Ta (Im-3m), in tension along [211], other stresses relaxed; DFT (r2SCAN); minimum eigenvalue of the acoustic tensor at 15% tensile strain 9.6 GPa
cubic aluminum (Al) (Fm3̄m), [110] tensile deformation with full transverse and shear relaxation; DFT (r2SCAN); minimum eigenvalue of the acoustic tensor at 10% tensile strain 4.3 GPa